Relaxed structures from a DFT study of SiF2 adsorbed on bare monoclinic ZrO2(-111)

They can include metastable forms and reference structures, such as a clean host or a free molecule. Learned potentials proposed many of the starting structures, and made any amorphous part.

A slab (F2O72SiZr36), relaxed in r2SCAN+rVV10 with the first 36 atoms held:
111
Lattice="11.9703 0 0 -4.9808 11.1149 0 0 0 26" pbc="T T F"
O 8.003 3.232 5
O 2.352 6.937 5
O -3.298 10.642 5
O 10.682 0.442 5.446
O 5.032 4.147 5.446
O -0.619 7.852 5.446
O 4.436 0.532 5.537
O -1.214 4.237 5.537
O 5.106 7.942 5.537
O 8.232 0.659 5.926
Zr 9.528 2.347 5.899
O 2.582 4.364 5.926
Zr 3.877 6.052 5.899
O -3.069 8.069 5.926
Zr -1.773 9.757 5.899
O 1.8 2.027 6.142
O 8.12 5.732 6.142
O 2.47 9.437 6.142
Zr 3.832 2.599 6.155
Zr -1.819 6.304 6.155
Zr 4.501 10.009 6.155
Zr 6.307 0.128 6.431
Zr 0.589 0.353 6.428
Zr 0.657 3.833 6.431
Zr 6.909 4.058 6.428
Zr 6.976 7.538 6.431
Zr 1.258 7.763 6.428
O 5.876 2.143 6.948
O 0.226 5.848 6.948
O 6.546 9.553 6.948
O -0.562 2.257 7.149
O 5.758 5.962 7.149
O 0.108 9.667 7.149
O 8.593 3.098 7.498
O 2.943 6.803 7.498
O -2.708 10.508 7.498
O 3.77 2.958 8.14
O -1.879 6.654 8.133
O 4.444 10.364 8.142
O 6.697 0.207 8.514
O 1.043 3.905 8.515
O 7.359 7.631 8.506
O 0.248 0.314 8.733
O 6.563 4.006 8.734
O 0.914 7.716 8.738
Zr 5.534 2.072 9.049
Zr -0.091 5.768 9.067
Zr 6.203 9.477 9.052
O 4.259 0.471 9.212
O -1.396 4.172 9.23
O 4.916 7.886 9.216
Zr -0.287 2.295 9.303
Zr 6.05 6.003 9.279
Zr 0.399 9.696 9.291
Zr 8.613 3.598 9.5
Zr 2.955 7.287 9.545
Zr -2.679 11.008 9.487
O 9.73 1.718 9.589
O 4.108 5.43 9.602
O -1.567 9.145 9.578
Zr -2.853 7.55 9.742
Zr 8.449 0.117 9.763
Zr 2.8 3.871 9.77
O 1.79 1.89 10.082
O 8.111 5.59 10.059
O 2.454 9.287 10.089
O 7.296 1.97 10.303
O 1.657 5.681 10.288
O -4.004 9.411 10.289
O -1.084 6.702 10.631
O 4.565 2.947 10.664
O 5.251 10.373 10.677
O 6.107 6.562 11.282
O 0.403 10.154 11.327
O -0.259 2.743 11.355
O 8.936 3.615 11.642
O -2.394 11.075 11.632
O 3.231 7.326 11.714
O -3.197 7.496 11.84
O 8.111 0.03 11.868
O 2.452 3.745 11.867
Zr 1.538 1.781 12.246
Zr 7.75 5.566 12.335
Zr 7.681 2.034 12.385
Zr 2.116 9.2 12.376
Zr -3.618 9.494 12.382
Zr 2.032 5.727 12.548
Zr 4.544 3.314 12.645
O 6.585 3.861 12.599
Zr -1.133 7.042 12.593
O 0.249 0.231 12.724
O 0.87 7.483 12.688
Zr 5.19 10.714 12.664
Zr -1.306 3.613 12.845
O 5.786 1.524 12.936
Zr 5.146 7.246 12.893
O 6.447 8.98 12.896
Zr -0.499 10.933 12.937
O 4.132 5.32 13.124
O -2.284 5.45 13.235
O 3.309 1.739 13.345
O 9.566 1.658 13.289
O -1.767 9.137 13.293
O 3.997 9.158 13.352
O 6.716 6.39 13.776
O 1.019 10.024 13.808
O 0.51 2.81 13.869
O 1.739 5.15 14.507
Si 0.824 3.954 14.976
F -0.716 4.409 15.24
F 1.306 3.319 16.332

A slab (F2O72SiZr36), relaxed in r2SCAN+rVV10 with the first 36 atoms held:
111
Lattice="11.9703 0 0 -4.9808 11.1149 0 0 0 26" pbc="T T F"
O 8.003 3.232 5
O 2.352 6.937 5
O -3.298 10.642 5
O 10.682 0.442 5.446
O 5.032 4.147 5.446
O -0.619 7.852 5.446
O 4.436 0.532 5.537
O -1.214 4.237 5.537
O 5.106 7.942 5.537
O 8.232 0.659 5.926
Zr 9.528 2.347 5.899
O 2.582 4.364 5.926
Zr 3.877 6.052 5.899
O -3.069 8.069 5.926
Zr -1.773 9.757 5.899
O 1.8 2.027 6.142
O 8.12 5.732 6.142
O 2.47 9.437 6.142
Zr 3.832 2.599 6.155
Zr -1.819 6.304 6.155
Zr 4.501 10.009 6.155
Zr 6.307 0.128 6.431
Zr 0.589 0.353 6.428
Zr 0.657 3.833 6.431
Zr 6.909 4.058 6.428
Zr 6.976 7.538 6.431
Zr 1.258 7.763 6.428
O 5.876 2.143 6.948
O 0.226 5.848 6.948
O 6.546 9.553 6.948
O -0.562 2.257 7.149
O 5.758 5.962 7.149
O 0.108 9.667 7.149
O 8.593 3.098 7.498
O 2.943 6.803 7.498
O -2.708 10.508 7.498
O 3.776 2.968 8.138
O -1.868 6.673 8.136
O 4.437 10.38 8.139
O 6.7 0.217 8.518
O 1.05 3.917 8.511
O 7.364 7.624 8.51
O 0.25 0.318 8.731
O 6.548 4.007 8.748
O 0.921 7.729 8.738
Zr -0.112 5.77 9.043
Zr 6.2 9.485 9.035
O 4.243 0.469 9.149
Zr 5.552 2.066 9.066
O -1.396 4.178 9.213
O 4.919 7.876 9.177
Zr -0.289 2.309 9.308
Zr 6.048 5.995 9.297
Zr 0.395 9.716 9.291
Zr 8.588 3.581 9.528
Zr 2.97 7.328 9.516
Zr -2.678 11.014 9.484
O 9.743 1.72 9.61
O 4.095 5.423 9.626
O -1.55 9.142 9.645
Zr 2.804 3.842 9.745
Zr -2.86 7.535 9.745
Zr 8.444 0.156 9.793
O 1.785 1.887 10.091
O 8.115 5.594 10.075
O 2.443 9.323 10.107
O 7.289 1.977 10.34
O 1.64 5.689 10.289
O -4.003 9.411 10.279
O 5.218 10.313 10.646
O 4.498 2.874 10.676
O -1.079 6.644 10.666
O -0.213 2.792 11.347
O 6.085 6.541 11.307
O 0.442 10.352 11.3
O 9.002 3.603 11.639
O 3.287 7.331 11.626
O -2.4 11.1 11.638
O -3.181 7.516 11.829
O 8.186 0.108 11.928
O 2.428 3.77 11.876
Zr 1.457 1.782 12.249
O 6.477 3.901 12.384
Zr 7.75 5.547 12.393
Zr 2.045 5.801 12.356
Zr 2.123 9.309 12.365
Zr -3.599 9.486 12.35
Zr 7.662 2.132 12.528
O 0.915 7.657 12.528
O 0.23 0.168 12.618
Zr 4.49 3.337 12.644
Zr -1.104 7.153 12.613
Zr 5.222 10.521 12.648
Zr -1.272 3.885 12.777
Zr 5.12 7.191 12.916
O 6.482 8.879 12.9
Zr -0.5 11.024 12.917
O 0.179 5.359 13.036
O 5.746 1.634 13.067
O -1.719 9.143 13.247
O 3.234 1.764 13.346
O 3.912 5.366 13.269
O -2.309 5.633 13.269
O 3.979 9.045 13.364
O 9.69 1.142 13.734
O 6.642 6.295 13.823
O 1.011 10.106 13.795
O -0.004 2.562 13.967
Si 10.853 1.679 14.749
F 11.519 0.348 15.326
F 10.297 2.408 16.029

A slab (F2O72SiZr36), relaxed in r2SCAN+rVV10 with the first 36 atoms held:
111
Lattice="11.9703 0 0 -4.9808 11.1149 0 0 0 26" pbc="T T F"
O 8.003 3.232 5
O 2.352 6.937 5
O -3.298 10.642 5
O 10.682 0.442 5.446
O 5.032 4.147 5.446
O -0.619 7.852 5.446
O 4.436 0.532 5.537
O -1.214 4.237 5.537
O 5.106 7.942 5.537
O 8.232 0.659 5.926
Zr 9.528 2.347 5.899
O 2.582 4.364 5.926
Zr 3.877 6.052 5.899
O -3.069 8.069 5.926
Zr -1.773 9.757 5.899
O 1.8 2.027 6.142
O 8.12 5.732 6.142
O 2.47 9.437 6.142
Zr 3.832 2.599 6.155
Zr -1.819 6.304 6.155
Zr 4.501 10.009 6.155
Zr 6.307 0.128 6.431
Zr 0.589 0.353 6.428
Zr 0.657 3.833 6.431
Zr 6.909 4.058 6.428
Zr 6.976 7.538 6.431
Zr 1.258 7.763 6.428
O 5.876 2.143 6.948
O 0.226 5.848 6.948
O 6.546 9.553 6.948
O -0.562 2.257 7.149
O 5.758 5.962 7.149
O 0.108 9.667 7.149
O 8.593 3.098 7.498
O 2.943 6.803 7.498
O -2.708 10.508 7.498
O 3.787 2.97 8.127
O -1.874 6.676 8.141
O 4.431 10.354 8.146
O 6.694 0.205 8.519
O 1.051 3.925 8.508
O 7.365 7.626 8.511
O 0.248 0.304 8.743
O 0.923 7.732 8.741
O 6.546 4.012 8.754
Zr -0.117 5.769 9.043
Zr 6.213 9.477 9.033
Zr 5.56 2.063 9.061
O 4.239 0.464 9.178
O -1.382 4.174 9.207
O 4.921 7.883 9.212
Zr -0.295 2.315 9.333
Zr 6.057 5.993 9.307
Zr 0.387 9.712 9.29
Zr 8.595 3.581 9.53
Zr 2.97 7.322 9.52
Zr -2.69 10.999 9.483
O 9.733 1.707 9.561
O 4.093 5.429 9.616
O -1.563 9.144 9.64
Zr 2.813 3.845 9.716
Zr 8.446 0.156 9.79
Zr -2.864 7.526 9.768
O 1.802 1.895 10.041
O 8.12 5.607 10.089
O 2.438 9.319 10.127
O 7.3 1.965 10.32
O 1.637 5.688 10.293
O -4.015 9.384 10.319
O 4.5 2.866 10.652
O -1.081 6.658 10.668
O 5.269 10.366 10.655
O 6.064 6.505 11.315
O 0.41 10.296 11.325
O -0.268 2.68 11.385
O 9.094 3.607 11.566
O 3.246 7.323 11.646
O -2.545 11.083 11.664
O 2.445 3.747 11.848
O 8.18 0.091 11.94
O -3.171 7.497 11.883
Zr 1.537 1.836 12.211
O 6.481 3.898 12.28
Zr 7.782 5.501 12.435
Zr 2.01 5.765 12.361
Zr 2.103 9.27 12.368
Zr -3.595 9.452 12.416
Zr 7.681 2.17 12.491
Zr 4.531 3.329 12.619
Zr -1.111 7.081 12.631
O 0.905 7.61 12.643
Zr 5.168 10.507 12.627
O 6.452 8.883 12.812
O 0.109 5.262 12.936
Zr 5.116 7.157 12.908
Zr -0.479 11.008 12.948
Zr -1.372 3.723 12.991
O 5.79 1.638 13.068
O 0.226 0.218 13.199
O 3.32 1.739 13.3
O 3.895 5.343 13.26
O -1.714 9.139 13.27
O 9.996 1.341 13.413
O -2.295 5.588 13.364
O 3.963 9.052 13.373
O 0.489 2.587 13.846
O 6.631 6.284 13.835
O 1.03 10.115 13.816
Si -0.575 1.459 14.349
F 10.575 2.806 15.132
F 11.5 0.547 15.635

A slab (F2O72SiZr36), relaxed in r2SCAN+rVV10 with the first 36 atoms held:
111
Lattice="11.9703 0 0 -4.9808 11.1149 0 0 0 26" pbc="T T F"
O 8.003 3.232 5
O 2.352 6.937 5
O -3.298 10.642 5
O 10.682 0.442 5.446
O 5.032 4.147 5.446
O -0.619 7.852 5.446
O 4.436 0.532 5.537
O -1.214 4.237 5.537
O 5.106 7.942 5.537
O 8.232 0.659 5.926
Zr 9.528 2.347 5.899
O 2.582 4.364 5.926
Zr 3.877 6.052 5.899
O -3.069 8.069 5.926
Zr -1.773 9.757 5.899
O 1.8 2.027 6.142
O 8.12 5.732 6.142
O 2.47 9.437 6.142
Zr 3.832 2.599 6.155
Zr -1.819 6.304 6.155
Zr 4.501 10.009 6.155
Zr 6.307 0.128 6.431
Zr 0.589 0.353 6.428
Zr 0.657 3.833 6.431
Zr 6.909 4.058 6.428
Zr 6.976 7.538 6.431
Zr 1.258 7.763 6.428
O 5.876 2.143 6.948
O 0.226 5.848 6.948
O 6.546 9.553 6.948
O -0.562 2.257 7.149
O 5.758 5.962 7.149
O 0.108 9.667 7.149
O 8.593 3.098 7.498
O 2.943 6.803 7.498
O -2.708 10.508 7.498
O 3.78 2.978 8.133
O -1.867 6.67 8.135
O 4.441 10.384 8.14
O 6.704 0.217 8.515
O 1.045 3.922 8.512
O 7.365 7.624 8.507
O 0.246 0.314 8.738
O 6.552 4.009 8.746
O 0.921 7.729 8.735
Zr -0.111 5.774 9.046
Zr 6.203 9.484 9.038
O 4.247 0.47 9.142
Zr 5.552 2.068 9.061
O -1.399 4.18 9.219
O 4.917 7.877 9.163
Zr -0.286 2.308 9.317
Zr 6.048 5.998 9.294
Zr 0.397 9.717 9.288
Zr 8.596 3.589 9.53
Zr 2.972 7.332 9.514
Zr -2.675 11.017 9.485
O 9.747 1.721 9.624
O 4.099 5.427 9.637
O -1.547 9.142 9.636
Zr 2.804 3.843 9.739
Zr -2.856 7.538 9.742
Zr 8.447 0.15 9.792
O 1.793 1.89 10.072
O 8.112 5.596 10.069
O 2.443 9.321 10.1
O 7.295 1.985 10.319
O 1.645 5.696 10.288
O -3.995 9.403 10.27
O 4.491 2.868 10.665
O -1.074 6.656 10.666
O 5.208 10.289 10.66
O -0.198 2.804 11.343
O 6.099 6.583 11.297
O 0.448 10.348 11.298
O 3.285 7.348 11.632
O -2.376 11.093 11.633
O 8.975 3.631 11.665
O -3.18 7.509 11.827
O 8.181 0.101 11.923
O 2.436 3.778 11.867
Zr 1.471 1.786 12.248
O 6.448 3.927 12.335
Zr -3.602 9.485 12.339
Zr 7.747 5.548 12.372
Zr 2.049 5.808 12.352
Zr 2.127 9.306 12.364
O 0.23 0.165 12.489
Zr 7.634 2.128 12.502
O 0.911 7.651 12.546
Zr 4.483 3.349 12.631
Zr -1.114 7.14 12.62
Zr 5.224 10.565 12.654
Zr -1.25 3.872 12.808
Zr 5.132 7.218 12.913
O 6.487 8.906 12.923
Zr -0.501 11.021 12.911
O 0.18 5.343 13.035
O 5.741 1.64 13.05
O -1.717 9.134 13.241
O 3.251 1.765 13.34
O 3.908 5.381 13.262
O -2.318 5.627 13.296
O 3.987 9.077 13.366
O 9.684 1.379 13.528
O 6.639 6.298 13.811
O 1.016 10.109 13.793
O 0.156 2.469 13.938
Si 10.851 1.744 14.636
F 11.255 0.209 14.998
F 10.422 2.283 16.052
